When Sc4FeCu (P4/mmm) is calculated with r²SCAN, the rigidity modulus is 29.1 GPa, the modulus of elasticity in tension is 76.5 GPa, the Poisson ratio is 0.31, the D_calc is 4.17 g/cc, the bulk modulus −V(∂P/∂V) is 68.4 GPa and the universal anisotropy index A^U is 0.59.

When La4GeSbSe2 (P2/m) is calculated with r2SCAN+rVV10, the rigidity modulus is 37.2 GPa, the modulus of elasticity in tension is 93.7 GPa, the Poisson ratio is 0.26, the D_calc is 6.15 g/cc, the bulk modulus −V(∂P/∂V) is 64.5 GPa and the universal anisotropy index A^U is 1.3.

We ran r²SCAN on Na2PdF4 (P21/c) and found that its rigidity modulus is 17.5 GPa, its modulus of elasticity in tension is 46.5 GPa, its Poisson ratio is 0.33, its D_calc is 4.04 g/cc, its bulk modulus −V(∂P/∂V) is 41.4 GPa and its universal anisotropy index A^U is 0.82.

We ran r²SCAN on Ta5Cr (C2/m) and found that its rigidity modulus is 56.4 GPa, its modulus of elasticity in tension is 155 GPa, its Poisson ratio is 0.37, its D_calc is 15.6 g/cc, its bulk modulus −V(∂P/∂V) is 202 GPa and its universal anisotropy index A^U is 0.05.

We ran r2SCAN+U on MgFeGeO4 (Imma) and found that its rigidity modulus is 85.4 GPa, its modulus of elasticity in tension is 221 GPa, its Poisson ratio is 0.30, its D_calc is 4.95 g/cc, its bulk modulus −V(∂P/∂V) is 181 GPa and its universal anisotropy index A^U is 0.16.

When SmFeB4 (Pbam) is calculated with r²SCAN, the rigidity modulus is 177 GPa, the modulus of elasticity in tension is 404 GPa, the Poisson ratio is 0.14, the D_calc is 6.90 g/cc, the bulk modulus −V(∂P/∂V) is 187 GPa and the universal anisotropy index A^U is 0.14.

When AlNb3(AsO4)6 (R3) is calculated with r²SCAN, the rigidity modulus is 32.9 GPa, the modulus of elasticity in tension is 77.2 GPa, the Poisson ratio is 0.17, the D_calc is 3.72 g/cc, the bulk modulus −V(∂P/∂V) is 38.9 GPa and the universal anisotropy index A^U is 0.69.

When HfAu8 (I4/mmm) is calculated with r²SCAN, the rigidity modulus is 22.0 GPa, the modulus of elasticity in tension is 62.9 GPa, the Poisson ratio is 0.43, the D_calc is 18.1 g/cc, the bulk modulus −V(∂P/∂V) is 149 GPa and the universal anisotropy index A^U is 0.54.

When C12H14CuN4O5 (C2) is calculated with r2SCAN+rVV10, the rigidity modulus is 9.1 GPa, the modulus of elasticity in tension is 24.8 GPa, the Poisson ratio is 0.36, the D_calc is 1.81 g/cc, the bulk modulus −V(∂P/∂V) is 27.8 GPa and the universal anisotropy index A^U is 2.5.

When Sr2Ir2InSn3 (Cm) is calculated with r²SCAN, the rigidity modulus is 37.0 GPa, the modulus of elasticity in tension is 93.9 GPa, the Poisson ratio is 0.27, the D_calc is 8.80 g/cc, the bulk modulus −V(∂P/∂V) is 64.2 GPa and the universal anisotropy index A^U is 0.77.

When TaSbF10 (P-1) is calculated with r2SCAN+rVV10, the rigidity modulus is 12.4 GPa, the modulus of elasticity in tension is 29.8 GPa, the Poisson ratio is 0.20, the D_calc is 4.79 g/cc, the bulk modulus −V(∂P/∂V) is 15.7 GPa and the universal anisotropy index A^U is 0.54.

When Y3Ni3Al (Cmcm) is calculated with r²SCAN, the rigidity modulus is 22.9 GPa, the modulus of elasticity in tension is 63.3 GPa, the Poisson ratio is 0.38, the D_calc is 5.82 g/cc, the bulk modulus −V(∂P/∂V) is 88.2 GPa and the universal anisotropy index A^U is 0.75.